{"compound": "CuSnO2", "space_group": "P4mm", "system": "sheet, 2 layers", "method": "PBE+D3(BJ)", "remark": "doubtful", "density of states within about 0.2 eV of the Fermi level [states/eV per atom]": 0.274}
{"compound": "Co2NiSi6", "space_group": "Immm", "method": "WC", "density of states within about 0.2 eV of the Fermi level [states/eV per atom]": 0.214}
{"compound": "CoPdNi intermetallic", "space_group": "P3m1, no. 156", "method": "r2SCAN", "density of states within about 0.2 eV of the Fermi level [states/eV per atom]": 1.066, "mean Fermi velocity [10⁵ m/s]": 3.338, "spin polarisation near the Fermi level [%]": -72.27, "largest spin moment on one atom [μB]": 2.079}
{"compound": "AgSe (silver selenide)", "space_group": "F-43m, no. 216", "system": "(110) face, 14.8-Å-thick slab", "method": "r2SCAN+D3(BJ)", "density of states within about 0.2 eV of the Fermi level [states/eV per atom]": 0.890}